Within r2SCAN with hybrid band edges, a film of amorphous Zn$_{0.7}$Zr$_{0.3}$O$_{1.3}$ on GaN (remark: a learned potential made the glass) is found to have a valence-edge offset (hole barrier) of 0.667 eV.
Within r2SCAN+rVV10, ScPt$_3$(110)/CdO(100) is found to have a d$_{min}$ (film–substrate) of 2.01 Å and an interface dipole potential step ΔV of -0.02 eV.
TiSe$_2$(0001)/AgCd$_2$GaS$_4$(110) was studied in r2SCAN+rVV10, where its d$_{min}$ (film–substrate) equals 3.17 Å and its interface dipole potential step ΔV equals -0.05 eV.
Within r2SCAN+rVV10, ThRh$_3$(100)/MgB$_4$(101) (remark: this method failed a lab check: work of separation) is found to have a work per unit area to separate the interface into two free surfaces of 4.03 J m-2.
Within r2SCAN+rVV10 with HSE06 band edges, tetragonal MoO$_2$(100)/BaO$_2$(110) (remark: this method failed a lab check: a barrier's change between two metals on one substrate) is found to have a Φ$_{Bn}$ of 2.80 eV and a Φ$_{Bp}$ of 1.06 eV.
Within r2SCAN+rVV10, Ti$_3$Al(10$\bar{1}$0)/InAs(110) is found to have a d$_{min}$ (film–substrate) of 2.42 Å and an interface dipole potential step ΔV of -0.27 eV.
Within HSE06 with spin–orbit coupling, Hg0.5625Zn0.4375S/ZnSe on GaAs(001) is found to have a conduction band offset of ZnSe with respect to Hg$_{0.5625}$Zn$_{0.4375}$S of 1.137 eV, a valence band offset of Hg$_{0.5625}$Zn$_{0.4375}$S with respect to ZnSe of -0.221 eV, a theoretical bandgap of Hg$_{0.5625}$Zn$_{0.4375}$S of 1.402 eV and a theoretical bandgap of ZnSe of 2.318 eV.
Within r2SCAN meta-GGA, a film of amorphous Si$_{0.8}$Er$_{0.2}$O$_{1.9}$ on GaN (remark: a learned potential made the glass) is found to have a gate dielectric density of 3.374 g/cm3 and an electronic dielectric constant of the gate insulator of 2.374.
the ZrNI/MoSi$_2$N$_4$ vdW heterojunction was studied in r2SCAN+rVV10, where its interface binding energy equals 17.64 meV/Å², its interface spacing equals 3.484 Å and its potential step due to the interface dipole equals 0.077 eV.
Within r2SCAN meta-GGA, ZrRh3 on SiGe(001) is found to have an interface energy of -0.48 J m-2.
Within r2SCAN+rVV10, the Ca$_2$N/1L PbI$_2$ contact (remark: the sheet didn't stay whole) is found to have an unrelaxed separation energy per unit area of 3.066 J m-2, an interfacial separation d$_{int}$ of 2.476 Å, a contact work function of 3.589 eV and a vacuum level (VL) shift due to the added sheet of 1.466 eV.
CdTe(110)/cubic ZnS(110) was studied in r2SCAN+rVV10, where its work per unit area to separate the interface into two free surfaces equals 0.26 J m-2, its d$_{min}$ (film–substrate) equals 2.67 Å and its interface dipole potential step ΔV equals -0.32 eV.